{"formula": "L21 Cu₂GdIn", "xc": "r²SCAN", "imaginary part of the interband dielectric function at 3 eV": 9.7, "imaginary part of the interband dielectric function at 5 eV": 11}
{"formula": "hexagonal Fe₂O₉Se₃", "sg": "P6₃/m, #176", "xc": "r2SCAN+U", "ratio of bulk to shear moduli (K/G)": 1.68, "speed of sound (longitudinal) [km/s]": 3.70, "transverse elastic wave velocity v_t [km/s]": 2.13, "average speed of sound [km/s]": 2.37, "Debye temperature θ_D [K]": 290, "minimum lattice contribution to the thermal conductivity [W m⁻¹ K⁻¹]": 0.75}
{"formula": "W5Cr", "sg": "Cmmm", "xc": "r²SCAN", "ħω_p [eV]": 5.77, "Fermi velocity v_F (rms) [×10⁵ m/s]": 6.64, "product of resistivity and mean free path [×10⁻¹⁶ Ω m²]": 10.4, "smallest intraband plasma frequency [eV]": 5.68, "largest principal plasma frequency [eV]": 5.86, "ρ × λ (best axis) [×10⁻¹⁶ Ω m²]": 9.89}
{"formula": "monoclinic Fe₂Pd₅Pt₅", "sg": "C2/m, #12", "xc": "r²SCAN", "3d-projected local density of states at the Fermi level per eV per iron atom": 0.43, "4d-projected local density of states at the Fermi level per eV per palladium atom": 0.60, "5d-projected local density of states at the Fermi level per eV per platinum atom": 0.69}